DFT results

r2SCAN meta-GGA predicts that the (100) surface of Sr4RhSn2O10 in P21/c (remark: on (100), O next to Sr, H to O) has an energy of H2O's fragments side by side in r2SCAN of -1.16 eV.

r2SCAN meta-GGA gives a (11-21)-oriented surface of Fe2P-type CoNiP (remark: on the CoP side of (11−21), next to Co and Ni) an energy of H2O's fragments side by side in r2SCAN of -1.33 eV.

r2SCAN meta-GGA gives a (010)-oriented surface of orthorhombic Na₂Ni₃Ge₅ in Ibam (remark: on (010), O next to Ge and Na, H to Ge and Ni) an energy of H2O's fragments side by side in r2SCAN of -0.82 eV.

r2SCAN meta-GGA gives a (0001)-oriented surface of rhombohedral Mg₂Ti₃N₂ in R-3m (remark: on (0001), next to Mg) an energy of H2O's fragments side by side in r2SCAN of -2.39 eV.

r2SCAN meta-GGA gives the (010) surface of TaMoBC in Cmcm (remark: on (010), O next to Ta, H to C) an energy of H2O's fragments side by side in r2SCAN of -0.80 eV.

r2SCAN meta-GGA predicts that a (10-10)-oriented surface of trigonal Ta₃Au₂C₂ in P-3m1 (remark: on (10−10), O next to Ta, H to Au) has an energy of H2O's fragments side by side in r2SCAN of -2.31 eV.

r2SCAN meta-GGA predicts that the (001) surface of Nb6AgBi in P4/nmm (remark: on (001), O next to Bi, H to Nb) has an energy of H2O's fragments side by side in r2SCAN of 1.73 eV.

r2SCAN meta-GGA gives a (001)-oriented surface of tetragonal TaW₂Pd in P4/mmm (remark: on the first side of (001), next to Pd) an energy of H2O's fragments side by side in r2SCAN of -0.53 eV.

r2SCAN meta-GGA gives a (0001)-oriented surface of rhombohedral Zr₉Au₄C₆ in R-3m (remark: on (0001), O next to Au, H to Au and Zr) an energy of H2O's fragments side by side in r2SCAN of 0.50 eV.

r2SCAN meta-GGA predicts that a (001)-oriented surface of tetragonal NaGaSi in P4/nmm (remark: on (001), O next to Na, H to Si) has an energy of H2O's fragments side by side in r2SCAN of -0.45 eV.

r2SCAN meta-GGA predicts that the (0001) surface of Na2P in P-6m2 (remark: on the first side of (0001), O next to Na, H to P) has an energy of H2O's fragments side by side in r2SCAN of -1.85 eV.

r2SCAN meta-GGA gives the (110) surface of Li3Ni2Zn8 in I-43m (remark: on (110), next to Li, Ni and Zn) an energy of H2O's fragments side by side in r2SCAN of -1.47 eV.

r2SCAN meta-GGA gives a (01-12)-oriented surface of trigonal CoNi₂CuGa₆ in P3m1 (remark: on the second side of (01−12), O next to Ga, H to Co and Ni) an energy of H2O's fragments side by side in r2SCAN of -0.66 eV.

r2SCAN meta-GGA gives a (001)-oriented surface of orthorhombic Th₃As₅S in Pmmn (remark: on (001), O next to Th, H to As) an energy of H2O's fragments side by side in r2SCAN of -0.86 eV.